First-principles data

F<sub>5</sub>SbSr (space group Pbcm) was studied in an estimate of Ce³⁺'s light (r2SCAN+U ΔSCF and a learned potential's force constants, scaled to measurement), where its estimated Ce³⁺ 5d–4f photoluminescence (PL) energy equals 4.37 eV.